TiB2 in P6/mmm, oxygen trapped by the boron vacancy by PBEsol on rescaled r2SCAN geometries (remark: not checked against measurements) → log10 of the vacancies per host atom needed to trap half of the O (100 °C) -46.2, log10 of the vacancies per host atom needed to trap half of the O (400 °C) -25.9, log10 of the vacancies per host atom needed to trap half of the O (800 °C) -16.6
RhSi in Pnma, O trapped at a vacancy of Rh by RPBE on rescaled r2SCAN geometries (remark: not checked against measurements) → log10 of the vacancies per host atom needed to trap half of the O (100 °C) -37.8, log10 of the vacancies per host atom needed to trap half of the O (400 °C) -21.0, log10 of the vacancies per host atom needed to trap half of the O (800 °C) -13.2
TiAlN2 in I41/amd, oxygen trapped by the nitrogen vacancy by r2SCAN meta-GGA (remark: not checked against measurements) → log10 of the vacancies per host atom needed to trap half of the O (100 °C) -86.8, log10 of the vacancies per host atom needed to trap half of the O (400 °C) -48.2, log10 of the vacancies per host atom needed to trap half of the O (800 °C) -30.3
ScAl in Pm-3m, oxygen trapped by the aluminum vacancy by r2SCAN meta-GGA (remark: not checked against measurements) → log10 of the vacancies per host atom needed to trap half of the O (100 °C) -8.9, log10 of the vacancies per host atom needed to trap half of the O (400 °C) -5.2, log10 of the vacancies per host atom needed to trap half of the O (800 °C) -3.4
NbAl3 in I4/mmm, oxygen trapped by the aluminum vacancy, the lowest of the inequivalent Al sites by PBEsol on rescaled r2SCAN geometries (remark: not checked against measurements; includes the vacancy's move to another kind of site) → log10 of the vacancies per host atom needed to trap half of the O (100 °C) -8.6, log10 of the vacancies per host atom needed to trap half of the O (400 °C) -5.2, log10 of the vacancies per host atom needed to trap half of the O (800 °C) -3.6
Ta2N in P-31m, oxygen trapped by the tantalum vacancy by RPBE on rescaled r2SCAN geometries (remark: not checked against measurements) → log10 of the vacancies per host atom needed to trap half of the O (100 °C) -21.3, log10 of the vacancies per host atom needed to trap half of the O (400 °C) -12.1, log10 of the vacancies per host atom needed to trap half of the O (800 °C) -7.8
TiAl3 in I4/mmm, O trapped at a vacancy of Ti by RPBE on rescaled r2SCAN geometries (remark: not checked against measurements) → log10 of the vacancies per host atom needed to trap half of the O (100 °C) -13.8, log10 of the vacancies per host atom needed to trap half of the O (400 °C) -7.9, log10 of the vacancies per host atom needed to trap half of the O (800 °C) -5.1
Ag in Fm-3m, O at a vacancy trap site by r2SCAN meta-GGA (remark: not checked against measurements) → log10 of the vacancies per host atom needed to trap half of the O (100 °C) -6.9, log10 of the vacancies per host atom needed to trap half of the O (400 °C) -4.4, log10 of the vacancies per host atom needed to trap half of the O (800 °C) -3.3